| Formula | Symmetry | Case | Theory | Remark | Distance from the B atom to its nearest neighbour, As (charge +3) [Å] | Displacement of the B atom from the lattice site (charge +3) [Å] | Distance from the B atom to its nearest neighbour, As (charge +1) [Å] | Displacement of the B atom from the lattice site (charge +1) [Å] |
|---|---|---|---|---|---|---|---|---|
| alpha-As2Te3 | C2/m, #12 | substitutional B on the Te site, Wyckoff position 4i, 3-fold coordinated by As, average bond length 2.80 Å | HSE | this charge state isn't settled | 2.02 | 2.65 | 2.05 | 2.58 |